Calculated properties

At the ωB97M-V//ωB97X-D3(BJ) level, the gas-phase dissociative electron attachment e⁻ + Zr(SH) → Zr + SH⁻ (remark: not checked against measurements; a ground state's spin is unsure; an atom's spin-orbit lowering may be too small; the neutral has a lower form) shows a thermochemical threshold energy at 0 K of 1.15 eV.
According to B2GP-PLYP-D3(BJ)//ωB97X-D3(BJ), the electron-induced dipolar dissociation of gaseous MoCl₂(OH) into MoCl₂⁺ and OH⁻ (remark: not checked against measurements) has a thermochemical threshold energy at 0 K of 11.14 eV.
At the B2GP-PLYP-D3(BJ)//ωB97X-D3(BJ) level, the gas-phase dissociative electron attachment e⁻ + SiCl2(NCMe) → SiCl2⁻ + MeCN (NCMe: acetonitrile) (remark: not checked against measurements) shows a thermochemical threshold energy at 0 K of -0.71 eV.
At the B2GP-PLYP-D3(BJ)//ωB97X-D3(BJ) level, the gas-phase dissociative electron attachment e⁻ + C2HF3 → CF2=CH + F⁻ (parent molecule: trifluoroethylene) (remark: not checked against measurements) shows a thermochemical threshold energy at 0 K of 1.72 eV.